Calculated properties

When Re substituting for Mo in WMoS3Se (P3m1) (1 in 4) is calculated with r2SCAN+D3(BJ), the lattice parameter along the a axis is 3.210 angstrom, the unit-cell parameter c is 12.46 angstrom, the average of the 6 shortest interatomic distances from the doping site is 2.388 angstrom and the relative change in volume per atom is 0.082 %.
We ran DFT-PBEsol on GaLiS₂ (No. 164) and found that its average electronic part of the relative permittivity is 7.475 and its orientationally averaged refractive index in the long-wavelength limit is 2.734.
When CoFeSi₄ (No. 166) is calculated with DFT-PBE, the E_form is -0.4 eV per atom.
We ran DFT-PBE on the IrTiSi₂(010) surface (No. 11) (4.0 Å film) and found that its computed E_g is 0.0 eV.
When LaFeNi4 (P-6m2) is calculated with DFT-PBEsol, the lattice parameter along the a axis is 4.956 angstrom and the unit-cell parameter c is 3.916 angstrom.
When GaAl₃Ag₄O₈ (No. 166) is calculated with SevenNet-l3i5 (machine-learned potential), the B_0 is 152 GPa.
When vanadium substituting for Si (site 3 of 4) in Sn₃Si₅Ge₈ (No. 25) (1 in 10) is calculated with PET-OMat-S (machine-learned potential), the substitution energy is 1.7 eV.
When a neutral Si antisite on the Ge site (Si_Ge) in Ge₃Si₃N₈ (No. 166) (28-atom cell, from the pure elements) is calculated with DFT-PBE (remark: doubtful: it includes the strain energy of another functional's geometry), the E_form is -2.7 eV.
We ran LAK on the neutral O self-interstitial (Oᵢ) in Ga₃InGeO₈ (No. 1) (26-atom cell) and found that its computed widest DOS gap near the Fermi level E_F is 2.433 eV and its computed gap between the highest occupied and lowest unoccupied levels is 2.433 eV.
When the ZnMg₄S₅(100) surface (No. 12) (5.3 Å film) is calculated with DFT-r2SCAN, the IP is 5.3 eV.
When TiHfS₆ (No. 6) is calculated with DFT (LDA) (remark: doubtful: it includes the strain energy of another functional's geometry), the E_form is -1.4 eV per atom.
We ran WC on PdCoFe₂ (No. 123) and found that its DOS near E_F (about ±0.2 eV) is 0.681 states/eV per atom, its average Fermi velocity is 3.413 10⁵ m/s, its near-E_F spin polarization is -55.33 % and its maximum atom-resolved spin moment is 2.904 Bohr magnetons.
When a neutral Cr antisite on the Zr site (Cr_Zr) in CrZrHfN₃ (No. 156) (36-atom cell) is calculated with DFT-PBE, the DOS near E_F (about ±0.4 eV) is 0.338 states/eV per atom, the near-E_F spin polarization is 13.45 %, the total spin moment m_s of the cell is 3.252 Bohr magnetons and the maximum atom-resolved spin moment is 2.300 Bohr magnetons.
We ran DFT-r2SCAN on Cd substituting for Al (site 2 of 3) in NbTaAl6 (Cmmm) (1 in 24) and found that its DOS near E_F (about ±0.4 eV) is 0.196 states/eV per atom.
We ran MS2 on BiSbSeTe₂ (No. 10) and found that its computed E_g is 0.0 eV.
Measurements on SnS2 (P-3m1) find an electron affinity of 4.24 eV. When a 2D sheet of 4H-SnS₂ (No. 186) (2 layers) is calculated with PBEsol+D3 (remark: doubtful), the CBM depth below vacuum is 5.3 eV.